Q: What does HSE06 give for CaTiGeO5 in C2/c?
A: The formation energy per atom is -2.73 eV/atom.

Q: What does r2SCAN give for AlNO₂Zn₂ in Pca2₁?
A: The formation energy per atom is -1.67 eV/atom.

Task: estimate the r2SCAN+rVV10 result for Heusler MgNi₂Sn.
Answer: formation energy per atom -0.25 eV/atom

Task: estimate the r2SCAN result for LiSbSr in Pnma.
Answer: formation energy per atom -1.14 eV/atom

Task: estimate the r2SCAN result for BaBe13 in Fm-3c.
Answer: formation energy per atom 0.04 eV/atom

Q: What does HSE06 give for AsIO₅ in C2/c?
A: The formation energy per atom is -0.42 eV/atom.

Task: estimate the r2SCAN result for CaN₃W in C2/m.
Answer: formation energy per atom -0.80 eV/atom

Q: What does r2SCAN+rVV10 give for O₁₂Te₃W in R-3?
A: The formation energy per atom is -1.36 eV/atom.